Calculations on polar orthorhombic (Pca21) Hf0.5Zr0.5O2 with Sc on 6.25% of the cation sites and F on 3.12% of the anion sites (no applied stress, one SQS realization with cell contents Hf15Zr15Sc2O62F2) with r²SCAN+rVV10 yield an average Z*_Born(Sc) of 3.96 e, an average Z*_Born(Hf) of 5.22 e, an average Z*_Born(Zr) of 5.30 e, an average Z*_Born(O) of -2.62 e and an average Z*_Born(F) of -1.54 e.
With r²SCAN+rVV10, we obtain for scandium-doped tetragonal HfO2 (space group P42/nmc) with Sc on 12.5% of its cation sites and compensating vacancies on 3.12% of its O sites (no applied stress, one SQS realization with cell contents Hf28Sc4O62) (remark: the tetragonal cell is distorted, and is tetragonal only on average) an average Z*_Born(Sc) of 3.89 e, an average Z*_Born(Hf) of 5.20 e and an average Z*_Born(O) of -2.60 e.
Calculations on Sc/Nb co-substituted Pca2₁ HfO2 (Sc on 6.25% of cation sites, Nb on 6.25% of cation sites) (no applied stress, one SQS realization with cell contents Hf28Sc2Nb2O64) with r²SCAN+rVV10 yield an average Z*_Born(Sc) of 4.02 e, an average Z*_Born(Hf) of 5.23 e, an average Z*_Born(Nb) of 6.16 e and an average Z*_Born(O) of -2.61 e.
With r²SCAN+rVV10, we obtain for polar orthorhombic (Pca21) ZrO2 with Sc on 6.25% of the cation sites and compensating vacancies on 1.56% of the O sites ((111) film at -3% biaxial strain, one quasi-random Zr30Sc2O63 cell) an average Z*_Born(Sc) of 3.96 e, an average Z*_Born(Zr) of 5.35 e and an average Z*_Born(O) of -2.67 e.
With r²SCAN+rVV10, we obtain for polar orthorhombic (Pca21) HfO2 with Sc on 12.5% of the cation sites and compensating vacancies on 3.12% of the O sites ((111) film at +2% biaxial strain, one quasi-random Hf28Sc4O62 cell) an average Z*_Born(Sc) of 3.92 e, an average Z*_Born(Hf) of 5.13 e and an average Z*_Born(O) of -2.57 e.
Calculations on wz-GaN with a cation-site Sc concentration of 66.7% (no applied stress, one SQS realization with cell contents Sc32Ga16N48) with r²SCAN+rVV10 yield an average Born effective charge of Sc perpendicular to the c axis of 3.14 e, an average cc component of the Born effective charge tensor of Sc of 3.64 e, an average Born effective charge of Ga perpendicular to the c axis of 2.84 e, an average cc component of the Born effective charge tensor of Ga of 3.17 e, an average Born effective charge of N perpendicular to the c axis of -3.04 e and an average cc component of the Born effective charge tensor of N of -3.48 e.
With r²SCAN+rVV10, we obtain for O-deficient, Sc-doped monoclinic HfO2 (P21/c), 6.25% of cation sites holding Sc and 1.56% of O sites empty for charge neutrality (film constrained in plane to the (111) net of the polar phase, biaxially strained by -3%, own lowest-energy orientation, alloy modeled by one Hf30Sc2O63 SQS) (remark: the monoclinic phase is strongly distorted) an average Z*_Born(Sc) of 3.86 e, an average Z*_Born(Hf) of 5.13 e and an average Z*_Born(O) of -2.56 e.
Calculations on polar orthorhombic (Pca21) ZrO2 with Sc on 6.25% of the cation sites and Mo on 3.12% of the cation sites (stress-free, one quasi-random Zr29Sc2MoO64 cell) with r²SCAN+rVV10 yield an average Z*_Born(Sc) of 4.10 e, an average Z*_Born(Zr) of 5.39 e, an average Z*_Born(Mo) of 6.44 e and an average Z*_Born(O) of -2.67 e.
Calculations on Sc/Nb co-doped tetragonal ZrO2 (P42/nmc) with 12.5% Sc and 12.5% Nb on the cation sites (no applied stress, one SQS realization with cell contents Zr24Sc4Nb4O64) with r²SCAN+rVV10 yield an average Z*_Born(Sc) of 4.11 e, an average Z*_Born(Zr) of 5.48 e, an average Z*_Born(Nb) of 6.12 e and an average Z*_Born(O) of -2.69 e.
With r²SCAN+rVV10, we obtain for polar orthorhombic (Pca21) ZrO2 with Sc on 12.5% of the cation sites and F on 6.25% of the anion sites (no applied stress, one SQS realization with cell contents Zr28Sc4O60F4) an average Z*_Born(Sc) of 3.98 e, an average Z*_Born(Zr) of 5.30 e, an average Z*_Born(O) of -2.64 e and an average Z*_Born(F) of -1.53 e.
With r²SCAN+rVV10, we obtain for polar orthorhombic (Pca21) HfO2 with Sc on 3.12% of the cation sites and Nb on 3.12% of the cation sites (stress-free, one quasi-random Hf30ScNbO64 cell) an average Z*_Born(Sc) of 4.04 e, an average Z*_Born(Hf) of 5.22 e, an average Z*_Born(Nb) of 6.17 e and an average Z*_Born(O) of -2.60 e.
Calculations on wurtzite AlN with Sc on 50% of the cation sites, with the dopants confined to every second basal plane (stress-free, Al24Sc24N48 cell) with r²SCAN+rVV10 yield an average Born effective charge of Sc perpendicular to the c axis of 3.22 e, an average cc component of the Born effective charge tensor of Sc of 3.08 e, an average Born effective charge of Al perpendicular to the c axis of 2.61 e, an average cc component of the Born effective charge tensor of Al of 2.79 e, an average Born effective charge of N perpendicular to the c axis of -2.91 e and an average cc component of the Born effective charge tensor of N of -2.94 e.
With r²SCAN+rVV10, we obtain for Sc-substituted wurtzite GaN (50% of all cation sites) with neighboring c-plane cation layers filled one by one (relaxed lattice, Ga24Sc24N48 simulation cell) an average Born effective charge of Sc perpendicular to the c axis of 3.16 e, an average cc component of the Born effective charge tensor of Sc of 3.16 e, an average Born effective charge of Ga perpendicular to the c axis of 2.75 e, an average cc component of the Born effective charge tensor of Ga of 2.85 e, an average Born effective charge of N perpendicular to the c axis of -2.95 e and an average cc component of the Born effective charge tensor of N of -3.00 e.
Calculations on Sc/W co-doped tetragonal Hf0.5Zr0.5O2 (P42/nmc) with 6.25% Sc and 3.12% W on the cation sites (no applied stress, one SQS realization with cell contents Zr15Hf14Sc2WO64) with r²SCAN+rVV10 yield an average Z*_Born(Sc) of 4.04 e, an average Z*_Born(Hf) of 5.34 e, an average Z*_Born(Zr) of 5.41 e, an average Z*_Born(W) of 6.26 e and an average Z*_Born(O) of -2.66 e.
With r²SCAN+rVV10, we obtain for O-deficient, Sc-doped monoclinic Hf0.5Zr0.5O2 (P21/c), 12.5% of cation sites holding Sc and 3.12% of O sites empty for charge neutrality (no applied stress, one SQS realization with cell contents Hf14Zr14Sc4O62) an average Z*_Born(Sc) of 3.88 e, an average Z*_Born(Hf) of 5.12 e, an average Z*_Born(Zr) of 5.18 e and an average Z*_Born(O) of -2.58 e.